At the r2SCAN level, the (1 0 0) facet of filled skutterudite Pt4BaGe12 (terminated by 3 Ge (out of 4 Ge) over 4 Pt) shows a work function of 4.5 eV.

According to r2SCAN+rVV10, the (1 0 0) facet of SrTeO3·H2O in P2_1/c, no. 14 (terminated by H over O, from the bulk band edges) has an ionization potential of 6.5 eV.

At the r2SCAN with HSE06 band edges level, the point defect Ti_Te in Ti3Bi6TeO18 in P1, no. 1 (remark: further charges may be stable) shows a zero phonon line (electron capture at charge +1) of 2.90 eV, a relaxation energy (electron capture at charge +1) of 0.66 eV, a mean phonon energy (electron capture at charge +1) of 72 meV, a lower bound on the Huang Rhys factor (electron capture at charge +1) of 9.1, a classical barrier to nonradiative capture (electron capture at charge +1) of 1.91 eV and an emission peak if radiative (electron capture at charge +1) of 2.24 eV.

At the r2SCAN level, the (0 0 1) facet of layered perovskite RuSr2O4 (terminated by O over Sr) shows a surface energy of 0.8 J/m2.

At the r2SCAN level, the (1 3 2) facet of IrCu2O5 in C2/c, no. 15 (terminated by Cu0.5O (out of IrCu2O5) over Cu1.5IrO4 (out of IrCu2O5) and IrCu2O5) shows an outer atoms move out from slab middle (Cu) of -0.19 Å and an outer atoms move out from slab middle (O) of -0.10 Å.

At the r2SCAN level, the (1 1 0) facet of Pt3Nb2 in Immm, no. 71 (terminated by Pt3Nb2 over Pt3Nb2) shows a surface energy of 2.1 J/m2.

According to r2SCAN+rVV10, the (011) surface of C8H7NdO9 in P-1 (ending in H over half a plane of H and O) has a surface energy of 0.6 J/m2.

At the r2SCAN level, the (100) surface of K2S2O8 in P-1 (ending in K over O) shows a filled surface states above valence top of 0.14 eV and a tensile surface stress averaged over directions of -0.3 N/m.

At the r2SCAN level, the (110) surface of Ti2Ir in I4/mmm (ending in Ti2Ir over Ti2Ir) shows an outer atoms move out from slab middle (Ti) of 0.02 Å and an outer atoms move out from slab middle (Ir) of -0.12 Å.

At the r2SCAN level, the (101) surface of SrAu4Cd2 in I4/mmm (ending in half a plane of Sr over Cd) shows a tensile surface stress averaged over directions of 0.9 N/m.

According to r2SCAN, the S_O–Ge_Si center in quartz (SiO2) in P3_221, no. 154 (remark: Ge_Si–S_O(+3) may not be converged; the host may rearrange around Ge_Si–S_O(+3)) has a transition level above valence band (+3/+1) of -0.48 eV.

According to r2SCAN+rVV10 with HSE06 band edges, the point defect V_Hg in cinnabar (HgS) (optimal growth conditions for forming the defect) has a formation energy with Fermi level at valence band top (charge +2) of 0.07 eV, a formation energy with Fermi level at valence band top (charge +1) of 1.34 eV, a formation energy with Fermi level at valence band top (charge 0) of 1.77 eV and a formation energy with Fermi level at valence band top (charge -2) of 3.60 eV.

At the r2SCAN level, the (103) surface of Pr2O2Te in I4/mmm (ending in O over Pr2Te, from the bulk band edges) (remark: 4f levels left out) shows an electron affinity of 2.3 eV.

According to r2SCAN with HSE06 band edges, the point defect Pm_Mg in MgSe2O5 in Pbcn, no. 60 (remark: further charges may be stable) has a zero phonon line (hole capture at charge -1) of 2.91 eV, a relaxation energy (hole capture at charge -1) of 1.57 eV, a mean phonon energy (hole capture at charge -1) of 43 meV, a classical barrier to nonradiative capture (hole capture at charge -1) of 0.29 eV, an emission peak if radiative (hole capture at charge -1) of 1.34 eV and an emission width at 300 K (hole capture at charge -1) of 0.74 eV.

According to r2SCAN+rVV10, the (1 0 1) facet of CH5B9Br5Cs in P4/nmm, no. 129 (terminated by H over H) has a tensile surface stress averaged over directions of 0.0 N/m.

According to HSE06, the (010) surface of orthorhombic Ag2SO4 in Fddd (ending in 2 O over Ag, from the bulk band edges) has an ionization potential of 7.2 eV.

At the HSE06 level, Ta on Hf's site next to Y on Hf's site in monoclinic HfO2 in P21/c shows a binding energy (positive if they attract) (Ta_Hf(+1) + Y_Hf(0) → Ta_Hf–Y_Hf(+1)) of 0.13 eV, a binding energy (positive if they attract) (Ta_Hf(+1) + Y_Hf(-1) → Ta_Hf–Y_Hf(0)) of 0.31 eV, a binding energy (positive if they attract) (Ta_Hf(0) + Y_Hf(-1) → Ta_Hf–Y_Hf(-1)) of 0.08 eV and a binding energy (positive if they attract) (Ta_Hf(-1) + Y_Hf(-1) → Ta_Hf–Y_Hf(-2)) of -0.13 eV.

According to HSE06, the point defect Pm_Mg in Nb2MgO6 in Pbcn, no. 60 (remark: further charges may be stable; 4f levels left out) has a transition level above valence band (+1/0) of 4.40 eV and a transition level below conduction band (+1/0) of 0.91 eV.

At the r2SCAN with HSE06 band edges level, the point defect V_O in Ti2CaO5 in Pbam, no. 55 (Wyck. 4f, x/a = 0, y/b = 0.5, z/c = 0.29) (remark: further charges may be stable) shows a unpaired electrons (charge +2) of 0.00 and a unpaired electrons (charge +1) of 1.

At the r2SCAN+U level, the (0 1 0) facet of CoMnP2O8 in P2_1/m, no. 11 (terminated by 2 O over CoMnP2O4) shows a calculated gap at face of 0.99 eV.

According to r2SCAN, the (10-11) facet of AlTi2N in R-3m, no. 166 (terminated by Al over Ti) has a work function of 4.0 eV.

At the r2SCAN+rVV10 level, the (0 1 0) facet of SmK3As2S8 in C2/c, no. 15 (terminated by K2S2 (out of K3S2) over 2 As, from the bulk band edges) (remark: 4f levels left out) shows an electron affinity of 2.8 eV.

At the r2SCAN with HSE06 band edges level, the point defect P_Si in HfNa2Si2O7 in P-1, no. 2 (atomic position 2i: 0.19, 0.56, 0.66) shows a transition level above valence band (+1/-1) of 4.91 eV and a transition level below conduction band (+1/-1) of 1.57 eV.

According to r2SCAN+rVV10 with HSE06 band edges, the point defect Cl_Se in δ-GaSe (2a position with (x, y, z) = (0, 0, 0.36)) has an emission width at 300 K (hole capture at charge 0) of 0.45 eV.